Simulation summary

Q: What does HSE06 hybrid DFT give for La2CoRhO6 [R-3] (remark: doubtful: the cells may be in different spin or electronic states, so their differences needn't come from the stated change)?
A: The max. atomic spin moment ms is 2.630 μB.

Q: What does DFT (PBEsol) give for the (11-20) facet of InCdTiCl6 [P312] (13.2 Å thick film)?
A: The max. atomic spin moment ms is 0.848 μB.

Q: What does DFT (PBEsol) give for Sr2NiTeO6 [I4/m] (remark: not the ground state)?
A: The max. atomic spin moment ms is 1.539 μB.

Task: estimate the HSE03 result for Sr replacing Rb (next to 3 Bi and 6 K) in Rb2K4SbBi [P-6m2] (dopant: Sr, 12.5%).
Answer: max. atomic spin moment ms 0.011 μB

Task: estimate the r2SCAN+rVV10 result for the (010) facet of CuMnBiSe3 [P21/m] (3.9 Å thick film) (remark: not the ground state).
Answer: max. atomic spin moment ms 4.414 μB

Task: estimate the DFT-LDA result for As replacing S (site 3 of 5) in Mg3Cd3S5Te [Cm] (substituted fraction x = 1/15).
Answer: max. atomic spin moment ms 0.224 μB

Task: estimate the HSE06 hybrid DFT result for the (001) facet of Gd2ZrO5 [Cmcm] (16.3 Å thick film).
Answer: max. atomic spin moment ms 6.912 μB

Q: What does HISS give for the (001) facet of CrBr2 [P42/mnm] (7.5 Å thick film)?
A: The max. atomic spin moment ms is 3.840 μB.

Q: What does HSE06 hybrid DFT give for a slab cut parallel to the (0001) plane of Ba2NiF6 (thickness: approx. 9 Å, indexing: ordered cell, substitution: Ca for outermost Ba)?
A: The max. atomic spin moment ms is 1.766 μB.

Task: estimate the HSE06 hybrid DFT result for C replacing O (site 3 of 4) in CaAl2O4 [P21/m] (dopant: C, 12.5%) (remark: doubtful).
Answer: max. atomic spin moment ms 1.080 μB

Q: What does HSE06 hybrid DFT give for the (100) facet of VMoTaO6 [P-421m] (7.1 Å thick film) (remark: doubtful: differences from other cells or methods may come from unequal k-meshes, smearings or other settings)?
A: The max. atomic spin moment ms is 1.428 μB.

Task: estimate the PBEsol+SOC result for TiMnO4 [I-4m2].
Answer: max. atomic spin moment ms 2.698 μB and maximum on-site orbital magnetic moment (absolute value) 0.021 μB

Task: estimate the HSE06 hybrid DFT result for Ti3VO8 [Immm].
Answer: max. atomic spin moment ms 0.983 μB

Q: What does HSE03 give for a (11-20) film of NiF3 (about 10 Å thick, with H for the outermost F)?
A: The max. atomic spin moment ms is 1.072 μB.

Task: estimate the TASK result for NdO2 [C2/m].
Answer: max. atomic spin moment ms 2.879 μB

Q: What does DFT (PBEsol) give for the (11-20) facet of BaRhBiO6 [P312] (8.1 Å thick film)?
A: The max. atomic spin moment ms is 0.328 μB.

Q: What does HSEsol give for Sr2LaCoMnO7 [I4mm]?
A: The max. atomic spin moment ms is 2.650 μB.

Q: What does HSE03 give for the (100) facet of Cu2FeSnS4 [I-42m] (10.8 Å thick film) (remark: not the ground state)?
A: The max. atomic spin moment ms is 3.561 μB.

Task: estimate the r2SCAN meta-GGA result for Hf2TaTiO8 [C222].
Answer: max. atomic spin moment ms 0.824 μB

Q: What does LAK give for a neutral vacant P site (site 5 of 6) in In3GaAl2P6 [Pm] (24-atom supercell)?
A: The max. atomic spin moment ms is 0.144 μB.

Task: estimate the DFT (PBEsol) result for the (010) facet of VTaO4 [P21/c] (4.7 Å thick film).
Answer: max. atomic spin moment ms 1.462 μB

Q: What does MS-B86bl give for Cs replacing Ra in NaCl-type RaO (substituted fraction x = 1/16)?
A: The max. atomic spin moment ms is 0.108 μB.

Task: estimate the DFT (PBEsol) result for the (110) surface of MgNiN [P4/mmm] (13.2 Å film) (remark: doubtful).
Answer: max. atomic spin moment ms 0.289 μB

Task: estimate the r2SCAN meta-GGA result for RbCaVCl6 [P312].
Answer: max. atomic spin moment ms 1.914 μB